Computed values

Q: What does r²SCAN give for B2 KH ((001) biaxial strain, ε = +2.4%)?
A: The volumetric mass density is 1.660 g cm⁻³ and the out-of-plane strain ε$_{⊥}$ for the (001) orientation is 0.376 %.
When unstrained KH (B1, Fm-3m) is measured, the density is 1.43 g/cm³.

Task: estimate the LDA+U result for rhombohedral CuSc$_{2}$O in R3m, No. 160 ((0001) biaxial strain, ε = +3%).
Answer: calculated band gap 0.00 eV

Task: estimate the r2SCAN+rVV10 result for orthorhombic VMo$_{5}$ in Cmmm, No. 65.
Answer: atomic volume 15.1 A^3/atom

Task: estimate the PET-OMAD-S (machine-learned potential) result for tetragonal Hf$_{2}$TiC$_{3}$ in I4/mmm, No. 139.
Answer: stiffness matrix element C44 138.3 GPa, Hill-averaged Poisson ratio 0.211, polycrystalline longitudinal elastic wave velocity v$_{l}$ 6.543 km/s, S-wave velocity of the polycrystalline material 3.958 km/s and Θ$_{D}$ (elastic) 576.2 K

Q: What does PBEsol give for rhombohedral Gd$_{2}$O$_{3}$ in R-3c, No. 167?
A: The max. Γ phonon freq. (computed cell) is 558.2 cm-1 and the largest local spin magnetic moment μ$_{spin}$ is 6.849 Bohr magnetons.

Q: What does r²SCAN give for orthorhombic HfMoGe in Pnma, No. 62 ((010) biaxial strain, ε = +0.5%)?
A: The lowest ω$_{opt}$(Γ) (< 0 if imaginary) is 83.88 cm-1.

Task: estimate the LDA result for tetragonal CrSnGe in I4mm, No. 107.
Answer: atomic volume 15.6 A^3/atom

Task: estimate the PBEsol result for orthorhombic Ag$_{2}$SeO$_{4}$ in Fddd, No. 70.
Answer: E$_{f}$ -0.44 eV atom⁻¹
As measured, it has a formation enthalpy of -431 kJ/mol (orthorhombic, 298 K).